Calculated properties

Calculations on the point defect N_P in Cu4SnP10 (space group R3m, No. 160) (9b site (0.16, 0.84, 0.83), under growth conditions most favorable to the defect) with r2SCAN with HSE06 band edges yield a formation energy with Fermi level at valence band top (charge +2) of 2.06 eV, a formation energy with Fermi level at valence band top (charge +1) of 1.75 eV and a formation energy with Fermi level at valence band top (charge 0) of 1.63 eV.